DFT results

- Li2Cd2BrCl5 [P1, No. 1]: AM05 volume 22.0 Å3/atom
- Ca2RhCuN [P4/mmm, No. 123]: SG4 volume 18.1 Å3/atom
- La3Tl3Se2STe3 [Cm, No. 8]: sX-LDA calculated band gap 1.31 eV
- CaThBr6 [C2/m, No. 12]: r2SCAN+D4 (remark: doubtful) electron effective mass 8.05 mₑ
- HfPtCuSi2 [I-4m2, No. 119]: GGA-PBEsol density of states within about 0.2 eV of the Fermi energy 0.245 states/eV per atom, GH 69.26 GPa, polycrystalline Young's modulus (Hill) 184.7 GPa, stiffness matrix element C11 235.6 GPa, stiffness matrix element C12 146.1 GPa, stiffness matrix element C13 152.0 GPa
- La2AgAl7 [P4mm, No. 99]: PET-OMAD-S (machine-learned potential) B0 71 GPa
- Ti2FeH2 [I4/mmm]: r2SCAN+rVV10 density of states within about 0.2 eV of the Fermi energy 0.228 states/eV per atom
- K2Al2P2S [C2/m, No. 12]: DFT-LDA calculated band gap 1.93 eV
- In5GaAs2Sb4 [P3m1]: SG4 (remark: without LO-TO splitting) ω_max(Γ) 238 cm-1
- CsK3Au2P2 [Pm, No. 6]: GGA-PBEsol (remark: doubtful) one-third of the trace of the high-frequency dielectric tensor 7.196, n∞ (orientational average) 2.683
- Sc5Y3N8 [R-3m]: r²SCAN volume 12.6 Å3/atom
- HfMoN2 [P-6m2, No. 187]: BEEF-vdW volume 12.8 Å3/atom
- Cs3La3Te2S4 [P1, No. 1]: GGA-PBEsol calculated band gap 2.08 eV
- Al2BAs3 [I-4m2, No. 119], constrained to the Al2BP3 lattice: r²SCAN average nearest-neighbour interatomic distance 2.209 Å, mean As-site bond distance (CN = 4) 2.249 Å
- NbNi4Ga [C2/m, No. 12], under biaxial strain of -2% in the (010) plane: SevenNet-0 (machine-learned potential) wavenumber of the lowest-lying optical phonon at the Brillouin zone centre (negative if imaginary) 109.0 cm-1
- NaIrS2 [P-3m1, No. 164]: DFT-LDA calculated band gap 0.92 eV
- KAlSe2 [C2, No. 5]: GGA-PBEsol total (electronic + ionic) dielectric constant 8.3
- Sc2InN3 [I4/mmm, No. 139], under 20 GPa: PET-OMat-S+D3(BJ) (machine-learned potential) average κL at room temperature 31.28 W/(m·K), κL perpendicular to c at room temperature 36.44 W/(m·K), direction-averaged lattice contribution to the thermal conductivity at room temperature with every element isotopically pure 31.32 W/(m·K)
- Rb3La3S3Te2Se [Cm], on the lattice of K3La3S3Te2Se: r²SCAN average nearest-neighbour interatomic distance 3.061 Å, mean Rb-site bond distance (CN = 6) 3.418 Å
- CsTaF6 [Fm-3m]: r²SCAN density 2.973 g/cm³, average nearest-neighbour interatomic distance 2.046 Å, unit-cell parameter a 9.851 Å
- Ga2BiSbS4 [P2, No. 3]: BEEF-vdW calculated band gap 0.00 eV
- In2Al3PAs4 [I-4m2, No. 119], under 6 GPa: r²SCAN (remark: without LO-TO splitting) ω_max(Γ) 441 cm-1
- InBNAs [Amm2, No. 38]: HSE06+D3(BJ) calculated band gap 1.89 eV
- Pb4GeSn3 [Amm2], -0.8% biaxial strain in the (010) plane: GGA-PBEsol density of states within about 0.2 eV of the Fermi energy 0.187 states/eV per atom, E(ε) − E(0) 0.969 meV/atom, half-trace of the in-plane stress tensor (compression negative) -0.517 GPa